Computed values

interstitial fluorine in low-density amorphous InGaZnO$_{4}$ (5.53 g/cm³) (site occupied as fluoride at defect charge -1, F lying 1.92 and 2.02 Å from two Zn cations and 2.39 Å from one In, electron chemical potential at the CBM, ½F$_{2}$ reference state) was studied in HISS (remark: a learned potential made the glass; not checked against measurements; one site in one model), where its formation energy in charge state -1 equals -4.09 eV.